{"compound": "SrSnF6", "space_group": "Fm-3m", "method": "PET-MAD-S 1.6 (machine-learned potential)", "Hill shear modulus [GPa]": 15.90, "VRH Young's modulus [GPa]": 43.30, "second-order elastic constant C11 [GPa]": 134.8, "second-order elastic constant C12 [GPa]": 10.92, "second-order elastic constant C44 [GPa]": 3.17, "Poisson's ratio from the Hill-averaged bulk and shear moduli": 0.362}
{"compound": "Cs₂GeClBr₅", "space_group": "I4mm, No. 107", "method": "PET-OMAD-S+D3(BJ) (machine-learned potential)", "Hill shear modulus [GPa]": 9.95, "VRH Young's modulus [GPa]": 24.91, "second-order elastic constant C11 [GPa]": 32.68, "second-order elastic constant C12 [GPa]": 5.59, "second-order elastic constant C13 [GPa]": 12.15, "second-order elastic constant C33 [GPa]": 25.91}
{"compound": "Mg₂NiAl₃", "space_group": "P6₃/mmc, No. 194", "method": "PET-OMat-S (machine-learned potential)", "Hill shear modulus [GPa]": 40.91, "VRH Young's modulus [GPa]": 104.7, "second-order elastic constant C11 [GPa]": 123.1, "second-order elastic constant C12 [GPa]": 57.62, "second-order elastic constant C13 [GPa]": 47.51, "second-order elastic constant C33 [GPa]": 163.6}
{"compound": "In7P4As2Sb", "space_group": "R3m", "method": "DFT-PBEsol", "Hill shear modulus [GPa]": 26.92, "VRH Young's modulus [GPa]": 70.00, "second-order elastic constant C11 [GPa]": 99.24, "second-order elastic constant C12 [GPa]": 41.38, "second-order elastic constant C13 [GPa]": 34.00, "second-order elastic constant C33 [GPa]": 108.7}